r2SCAN+rVV10 run on amorphous SiOCN with 11% H (modelled as Si40O40N18C10H14), reaction Si-O + HCl → Si-Cl + H-O of one molecule with one Si-O bond, at one 1.62 Å bond picked for a low transition state, with the attacked Si bonded to 3 O and 1 N, and the leaving O to 2 Si at an angle of 111° to the bond, with the molecule beside it, before it reacts (remark: the glass is a bond-switching model) finished: Bader effective charge of the Si being attacked = 3.22 e, Bader effective charge of the departing O atom = -1.63 e, Bader charge of the molecule-derived Cl = -0.53 e, q_Bader(transferred H) = 0.48 e
r2SCAN+rVV10 run on hydrogenated amorphous silicon-carbon alloy (a-SiC:H) with 42 at.% H (model composition Si40C44H60), reaction Si-C + HCl → Si-Cl + H-C of one molecule with one Si-C bond, at one 1.9 Å bond picked for a low transition state, with the attacked Si bonded to 4 C, and the leaving C to 4 Si at angles of 84°, 104° and 136° to the bond, at the transition state (remark: the glass is a bond-switching model; the highest of 2 saddles) finished: Bader effective charge of the Si being attacked = 2.67 e, Bader effective charge of the departing C atom = -2.08 e, Bader charge of the molecule-derived Cl = -0.71 e, q_Bader(transferred H) = 0.01 e
r2SCAN+rVV10 run on a-Si:H (10% H, H12Si108 cell), reaction Si-H + HBr → Si-Br + H2 of one molecule with one Si-H bond, at one 1.5 Å bond picked as typical, with the attacked Si bonded to 2 H and 2 Si, and the leaving H to 1 Si, in the product (remark: a learned potential made the glass; the molecule splits at another bond first) finished: Bader effective charge of the Si being attacked = 1.06 e, Bader charge of the molecule-derived Br = -0.68 e
r2SCAN+rVV10 run on amorphous Si36O75H6 cell representing SiO2 with one OH per six silicon atoms, reaction Si-O + HBr → Si-Br + H-O of one molecule with one Si-O bond, in the cleavage product of an individual 1.64 Å Si–O bond chosen for a low-lying transition state, target Si bearing 4 O, departing O shared by 2 Si, bridging angle 125° (remark: the glass is a bond-switching model) finished: Bader effective charge of the Si being attacked = 3.14 e, Bader effective charge of the departing O atom = -1.47 e, Bader charge of the molecule-derived Br = -0.68 e, q_Bader(transferred H) = 0.66 e
r2SCAN+rVV10 run on organosilicate glass (SiCOH) with CH2 as a quarter of its bridges (modelled as Si32C16O48H32), reaction Si-C + H2S → Si-SH + H-C of one molecule with one Si-C bond, at one 1.86 Å bond picked as typical, with the attacked Si bonded to 2 O and 2 C, and the leaving C to 2 H and 2 Si at angles of 107°, 110° and 115° to the bond, in the product (remark: the glass is a bond-switching model) finished: Bader effective charge of the Si being attacked = 2.96 e, Bader effective charge of the departing C atom = -0.67 e, Bader charge of the molecule-derived S = -0.66 e, q_Bader(transferred H) = 0.00 e
r2SCAN+rVV10 run on amorphous SiO_x (x = 1.75) in a supercell of composition Si40O70, reaction Si-Si + H2 → Si-H + H-Si of one molecule with one Si-Si bond, at one 2.37 Å bond picked for a low transition state and for a low product, with the attacked Si bonded to 3 O and 1 Si, and the leaving Si to 3 O and 1 Si at angles of 107°, 110° and 112° to the bond, before the molecule comes (remark: the glass is a bond-switching model) finished: Bader effective charge of the Si being attacked = 2.45 e, Bader effective charge of the departing Si atom = 2.54 e
r2SCAN+rVV10 run on Si52N56H16 model of Si-rich a-SiN:H with 13% hydrogen content, reaction Si-H + H2 → Si-H + H2 of one molecule with one Si-H bond, at one 1.49 Å bond picked as typical, with the attacked Si bonded to 1 H, 1 N and 2 Si, and the leaving H to 1 Si, with the molecule beside it, before it reacts (remark: the glass is a bond-switching model) finished: Bader effective charge of the Si being attacked = 1.42 e, Bader effective charge of the departing H atom = -0.66 e, QTAIM charge of the molecule's attacking H atom = 0.00 e, q_Bader(transferred H) = -0.03 e
r2SCAN+rVV10 run on Si27C18O45H54 model of porous organosilicate glass (SiCOH) with two methyls for every three silicon atoms, reaction Si-O + CH3OH → Si-OCH3 + H-O of one molecule with one Si-O bond, TS, one typical site with d(Si–O) = 1.62 Å and ∠Si–O–Si = 139° before reaction, attacked Si bound to 3 O + 1 C, leaving O to 2 Si (remark: the glass is a bond-switching model) finished: Bader effective charge of the Si being attacked = 3.14 e, Bader effective charge of the departing O atom = -1.53 e, Bader charge of the molecule-derived O = -1.34 e, q_Bader(transferred H) = 0.66 e
r2SCAN+rVV10 run on a-Zn2SiO4, reaction Si-O + H2 → Si-H + H-O of one molecule with one Si-O bond, at the TS, attacked Si[4O] on a representative 1.6 Å bond, leaving O[1Si, 2Zn] at 96° and 149° to the bond (remark: a learned potential made the glass; other bonds change too; reducing the cations instead may be far more favourable; the attacked bond doesn't fully break) finished: Bader effective charge of the Si being attacked = 3.18 e, Bader effective charge of the departing O atom = -1.42 e, QTAIM charge of the molecule's attacking H atom = -0.50 e, q_Bader(transferred H) = 0.45 e
r2SCAN+rVV10 run on a-SiCN:H with 21 at.% H (modeled as Si46N32C26H28), reaction Si-H + HBr → Si-Br + H2 of one molecule with one Si-H bond, at one 1.49 Å bond picked for a low transition state, with the attacked Si bonded to 1 H and 3 C, and the leaving H to 1 Si, in the product (remark: the glass is a bond-switching model) finished: Bader effective charge of the Si being attacked = 2.67 e, Bader charge of the molecule-derived Br = -0.70 e
r2SCAN+rVV10 run on Si30C10O55H30 supercell representing OSG (SiCOH) with 1 terminal methyl per 3 Si, reaction Si-CH3 + H2S → Si-SH + CH4 of one molecule with one Si-CH3 bond, single typical site prior to adsorption: bond length 1.84 Å, Si to be attacked with 3 O and 1 C neighbors, departing C with 3 H and 1 Si neighbors at 107°, 113° and 114° to the bond (remark: the glass is a bond-switching model) finished: Bader effective charge of the Si being attacked = 3.15 e, Bader effective charge of the departing C atom = -0.79 e